Calculated properties

- BiNiO3 [P-1]: Boltzmann equation in r²SCAN+U coherence fraction κC/κL at room temperature (r2SCAN+U, BTE) 12.27 %, mean phonon Γ/ω (r2SCAN+U, 300 K) 2.8 %
- Ge₂NiPd [P2₁/m, No. 11]: DFT-r2SCAN B0 144 GPa
- CuGeSi₂Sr₂ [Fmmm, No. 69], (012) face: DFT-r2SCAN work function Φ 3.40 eV
- K4HgAs2 [R-3m]: HSE06+D3 calculated Eg (direct) 1.60 eV, ρ 3.37 g/cc, decomposition energy ΔEd (compound minus competing phases) -52 meV atom⁻¹
- RhSc₃Zn₂ [P3̄m1, No. 164]: DFT-r2SCAN magnetization M 0.00 μ_B/atom
- Al₂CTe [I4̄2d, No. 122]: r²SCAN with the gap of HSE06, with independent particles max. principal RI (λ = 1550 nm) 2.93
- Th2N2Te [I4/mmm]: r²SCANh E_form -2.13 eV/atom
- WZ InP: DFT-r2SCAN calculated Kane parameter Ep for the transition across the lowest direct bandgap 8.29 eV
- NbRbS₃ [Cmc2₁, No. 36]: DFT-r2SCAN V/N 29.3 Å³/atom
- AgAlSe₄Zn₂ [I4̄2m, No. 121]: r²SCAN+rVV10 largest principal value of the r2SCAN BTE lattice thermal conductivity tensor at room temperature 3.14 W/m·K
- AlGeTh₄ [I422, No. 97]: r²SCAN+rVV10 magnetization M 0.00 μ_B/atom
- Li2Tl2GeTe4 [Ibam]: HSEsol E_form -0.51 eV/atom
- Al₃Ge₂IrY₃ [P6̄2m, No. 189]: DFT-r2SCAN V/N 19.7 Å³/atom
- BGaPt₃ [Cmcm, No. 63]: DFT-r2SCAN rigidity modulus 37 GPa, elastic modulus 104 GPa
- AsNa₂Te₂ [P2₁2₁2₁, No. 19]: DFT-HSE06 calculated bandgap energy 1.72 eV
- Ag₂CeK₂S₄ [C2/m, No. 12]: a photodiode's simulation (drift-diffusion, with HSE06's gap and carriers and r²SCAN+rVV10's spectrum) bandwidth-efficiency product 0.00 GHz, QE at 850 nm 0.00 %
- Ba2CuZn [P63/mmc]: anisotropic Eliashberg theory in r²SCAN anisotropic Eliashberg Tc (r2SCAN, with any spin-orbit correction) 0.6 K
- OZn₂Zr₄ [C2/m, No. 12], (203̄) face: DFT-r2SCAN work function Φ 3.60 eV
- La₃Os [Pnma, No. 62]: isotropic Eliashberg theory in r²SCAN superconducting Tc within the isotropic approximation to Eliashberg theory 6.2 K
- Er₂FeGe₄ [Amm2, No. 38]: r²SCAN+rVV10 (remark: 4f moments left out) highest magnetic moment on any atom 1.95 Bohr magnetons, magnetisation μ0M 0.00 T, absolute DOS spin polarization at EF 0.00 %, ferromagnetic stabilization energy relative to the lowest competing magnetic order -69 meV per magnetic atom
- GeO₅Sr₃ [I4cm, No. 108], (111) face: DFT-r2SCAN surface energy σ 1.05 J/m2
- Ga₂O₇Ti₂ [P1̄, No. 2]: r²SCAN, quasi-harmonic to first order direction-averaged linear expansion coefficient αL(300 K) computed with the r2SCAN functional 6.4 ×10⁻⁶ K⁻¹, mean linear CTE (300–1000 K, r2SCAN) 7.83 ×10⁻⁶ K⁻¹, thermodynamic Gruneisen parameter γth at room temperature from the r2SCAN meta-GGA 1.27, αV BT (300 K, r²SCAN) 3.80 MPa/K
- GeO₄Zr [I4₁/a, No. 88]: DFT-r2SCAN ρ 6.02 g/cc, decomposition energy ΔEd (compound minus competing phases) -15 meV atom⁻¹, cohesive energy of the solid 6.29 eV/atom
- cubic CaF₆Zr [Fm3̄m, No. 225]: DFT-HSE06 calculated Eg (direct) 9.26 eV
- CdKSb [P4/nmm, No. 129]: r²SCAN with spin-orbit coupling signed inversion gap at the r2SCAN level (positive if normal, negative if inverted) 0.26 eV
- SSi [Cmc2₁, No. 36]: G₀W₀@r²SCAN calculated lowest direct energy gap at the G0W0 level including spin–orbit interaction 1.26 eV, calculated ΔEg (direct minus fundamental, SOC-corrected G0W0) 0.10 eV
- P₃Ti₅ [Pnma, No. 62]: DFT-r2SCAN magnetization M 0.00 μ_B/atom
- Pb2ZrTiO6 [P4mm], gap: own, wavelength: 633, pitch: 285, height: 316: Meep, on r²SCAN flat-lens zone efficiency at λ = 633 nm 61 %
- defect chalcopyrite Ga₂HgSe₄: G₀W₀@r²SCAN (with r²SCAN's spin-orbit coupling added) calculated lowest direct energy gap at the G0W0 level including spin–orbit interaction 1.96 eV, calculated ΔEg (direct minus fundamental, SOC-corrected G0W0) 0.00 eV
- Au₂O₃ [Fdd2, No. 43], temperature: 300, mass of: O, mass: 197.0: Boltzmann equation in r²SCAN, with O's mass set to 197 four-phonon contribution to the total scattering rate of heat-carrying phonons at room temperature with one element's mass modified (BTE, r2SCAN) 3.7 %, phonon mean free path at 50% cumulative lattice thermal conductivity at room temperature (BTE, r2SCAN, one element's mass changed) 108.4 nm, κL along a at room temperature (BTE, r2SCAN, one element's mass modified) 10.89 W/m·K, phonon thermal conductivity along the b axis at room temperature from r²SCAN Boltzmann transport calculations with the mass of one atomic species modified 10.26 W/m·K, phonon thermal conductivity in the c direction at room temperature from the BTE with r2SCAN force constants and one element assigned a different mass 6.00 W/m·K
- AlN: Boltzmann equation in r²SCAN relative coherence contribution to the lattice thermal conductivity at room temperature (BTE, r2SCAN) 0.00 %, κL anisotropy (max/min) at room temperature from the r²SCAN phonon BTE 1.11, lowest directional κL at room temperature (r2SCAN, phonon BTE) 308.55 W/m·K, mean relative phonon linewidth at room temperature (BTE, r2SCAN) 0.20 %, directionally averaged lattice contribution to the thermal conductivity at room temperature (DFT, r2SCAN) 330.65 W/m·K [measured: thermal conductivity = 170 W/(m K) (packaging ceramic)]
- IrMn₈ [I4/mmm, No. 139]: r²SCAN+DMFT at 600 K with a fixed double counting relative change in resistivity for a tenfold reduction in the assumed scattering rate 3 %, thermoelectric power factor S²σ of the paramagnetic phase at 600 K from DMFT 0.0 μW/(cm K²), electronic thermal conductivity κe in the paramagnetic state at 600 K from DMFT 10.2 W/m·K